ZnAl2 (P-3m1) by DFT (r2SCAN) → electric field gradient (EFG) Vzz at zinc nuclei -1.73 ×10²¹ V/m², asymmetry parameter η of the Zn EFG tensor 0.00, magnitude of CQ(Zn) 5.12 MHz, position of the highest-frequency peak in the zinc NQR spectrum 1.54 MHz, electric field gradient (EFG) Vzz at aluminum nuclei 0.29 ×10²¹ V/m², asymmetry parameter η of the Al EFG tensor 0.00
Y₂Ni₂Zn₃ intermetallic (C2/m) by DFT (r2SCAN) → absorptive part of the interband relative permittivity at 3 eV 13, absorptive part of the interband relative permittivity at 5 eV 6.1
barium gold phosphide (Ba₆AuP₃) (P2₁/m) by hybrid DFT (HSE06) → calculated energy band gap 0.22 eV
sodium gold germanide (NaAu₃Ge) (Pa-3) by DFT (r2SCAN) → shortest Au–Ge distance 2.52 Å, shortest Na–Au distance 3.08 Å
BiNpO4 (P4/mmm) by DFT (r2SCAN) → shortest Np–O distance 2.29 Å, shortest Bi–O distance 2.42 Å
potassium ozonide (KO₃) (I4/mcm) by DFT (r2SCAN) → maximum integrated spin magnetization within an atomic sphere 0.30 μ_B, splitting between spin-up and spin-down bands averaged over the top 1 eV of filled states 0.009 eV, avg. spin splitting (CBM to CBM + 1 eV) 0.009 eV, E(best non-AM order) − E(best AM order) 0.2 meV per magnetic atom
sodium thallium fluoride (NaTl₃F₆) (Fm-3m) by DFT (r2SCAN) → mean Bader atomic volume of sodium 7.5 Å³, mean Bader atomic volume of thallium 23.7 Å³, mean Bader atomic volume of fluorine 15.0 Å³
TiPt5P (P4/mmm) by DFT (r2SCAN) → shortest Pt–P distance 2.45 Å, shortest Ti–Pt distance 2.78 Å
lanthanum iron protactinium oxide (LaFe₂PaO₈) (I-4m2) by r2SCAN+U → Weiss constant θ 1.9 K
YCo₂Al₃ intermetallic (P6/mmm) by DFT (r2SCAN) → K0 116 GPa
PtZn₂Al intermetallic (Pmmn) by DFT (r2SCAN) → spectral width of the indefinite-permittivity range 0.00 eV, ⟨ε2^inter⟩ (800–2500 nm) 29
C₉H₁₁Br₂NO₂ (P-1) by r2SCAN+rVV10 → E_form -0.20 eV atom⁻¹